DFT results

- YAgO2 (R-3m, no. 166): r²SCANh theoretical direct gap E_g^dir 4.23 eV, density 5.78 g/cm3, formation energy ΔE_cp relative to the most competing phases -10 meV/atom